According to DFT (r2SCAN), ThNi (Pnma) has a mean density of states in a window of roughly ±0.4 eV centred on EF of 0.849 states/eV per atom. At the DFT (r2SCAN) level, Ga substituting for Cu in Cu3Pt (Pm-3m) (1 in 24) (remark: doubtful: it includes the strain energy of another functional's geometry) shows a substitution energy E_sub of -1.25 eV. At the DFT-PBEsol level, Nb2ZrTiO8 (I4/mmm) (remark: doubtful: the cell and its end members may not have kept one structure) shows an excess enthalpy over a mechanical mixture of P4/mmm NbZrO₄ and P4/mmm NbTiO₄ of 3.729 meV atom⁻¹. Experiment gives LiF (Fm-3m) an electron affinity of 1 eV (nanostructure, 15 nm nanocrystalline film on Si(001), not epitaxial, (e). According to DFT-PBE, the (110) surface plane of griceite (LiF) (4.3 Å film) has an electron affinity (EA) of 1.22 eV. According to MACE-MPA-0 (machine-learned potential), the (100) surface of Ni2GaBi (Pmn21) (8.1 Å film) has a surface energy per unit area of 0.96 J/m^2. At the DFT-PBEsol level, W substituting for Mo in Mo (Im-3m) (1 in 32) shows a mean density of states in a window of roughly ±0.4 eV centred on EF of 0.665 states/eV per atom. At the hybrid DFT (HSE06) level, K₂Be₂AsP (P-6m2, no. 187) shows a theoretical maximum gap around the Fermi energy of 1.602 eV and a theoretical energy separation between the highest filled and lowest empty states of 1.602 eV. According to DFT (LDA), the (110) surface of TiMoSi4 (F222) (4.0 Å film) has a surface energy per unit area of 2.30 J/m^2. At the MACE-MPA-0 (machine-learned potential) level, Al on the Si site (Al(Si)) (site 5 of 5) in Ti₈Si₇Ge (P2/m, no. 10) (1 in 14) shows a substitution energy E_sub of 0.16 eV. At the DFT-PBE level, the (001) surface of orthorhombic PtSi (Pnma) (6.0 Å film) shows a surface energy per unit area of 1.40 J/m^2. According to Tersoff (force field), the neutral vacancy (V(Si)) (site 1 of 2) in R8 Si (32-atom cell, from the pure elements) has an E_f of 3.78 eV. According to DFT-PBE, the (010) surface of AlInGa4P4As2 (Cm) (11.9 Å film) has an electron affinity (EA) of 4.26 eV.